First-principles data

ordered Sn0.25Ge0.25Si0.5O2 in Pmmm, +0.8% uniaxial strain along [010] / DFT (LDA) / average electron effective mass: 0.29 m₀
Ba2ZrTiO6 in Fm-3m, -1.5% uniaxial strain along [111], other dimensions held / DFT (r2SCAN) (remark: doubtful: the result may have an error that comes from the set-up or the analysis) / average electron effective mass: 0.64 m₀
ordered Sn0.5Si0.5O2 in P21 / AM05 / average electron effective mass: 0.56 m₀
ordered Sr0.5Ba0.5ZrO3 in P4/mmm / DFT (PBE) / average electron effective mass: 0.51 m₀
ordered MoSe0.75S1.25 in Cm, -1.2% biaxial strain in the (100) plane / r2SCAN+rVV10 (remark: doubtful) / average electron effective mass: 0.55 m₀
Zn2HgS2Se in Cm / DFT (LDA) / average electron effective mass: 0.08 m₀
BaCdAsF in P4/nmm / DFT (r2SCAN) / average electron effective mass: 0.25 m₀
ZrPtS4 in P2/m / DFT (r2SCAN) / average electron effective mass: 0.42 m₀
ordered Ga0.25Al0.75As0.75Sb0.25 in Pmm2 / DFT (PBEsol) / average electron effective mass: 0.11 m₀
TiSiO4 in I-4 / DFT (PBE) (remark: doubtful) / average electron effective mass: 3.60 m₀
KNa2SbBr6 in P4/m / DFT (PBE) / average electron effective mass: 0.19 m₀
Ga2AlPAs2 in I-4m2 / DFT (PBEsol) / average electron effective mass: 0.08 m₀
BaNi2P2O8 in R-3 / TPSS (remark: doubtful) / average electron effective mass: 9.07 m₀
super-tetragonal bismuth iron oxide, +1.6% biaxial strain in the (001) plane, other dimensions held / rev-vdW-DF2 / average electron effective mass: 2.01 m₀
LiAsF6 in R-3, on the lattice of LiPF6 / DFT (r2SCAN) / average electron effective mass: 1.19 m₀
ordered Hg0.25Zn0.75S in P3m1 / DFT (LDA) / average electron effective mass: 0.10 m₀
ordered InSe0.5S0.5 in Pnma / DFT (LDA) / average electron effective mass: 0.09 m₀
PbGe4Se2Te3 in Cm / LAK (remark: doubtful) / average electron effective mass: 0.17 m₀
In5AlP6 in Cm / DFT (r2SCAN) / average electron effective mass: 0.10 m₀
h-boron nitride, -1.5% biaxial strain in the (0001) plane / DFT (r2SCAN) / average electron effective mass: 0.54 m₀
ordered Ga0.5Al0.5P in R3m, +2.4% shear strain between [0001] and [1-100] / DFT (PBE) (remark: doubtful: the cell may not be fully relaxed) / average electron effective mass: 0.27 m₀
ZnS (zinc(II) sulfide) in P3m1 / DFT (PBE) / average electron effective mass: 0.18 m₀ [measured: ZnS (phase not stated): electron mass = 0.28 m_e (300 K)]
ordered CuIn0.5Al0.5O2 in P-3m1, -1.6% biaxial strain in the (0001) plane / DFT (PBEsol) / average electron effective mass: 0.52 m₀
InGa3P3As in Cm / DFT (PBEsol) / average electron effective mass: 0.08 m₀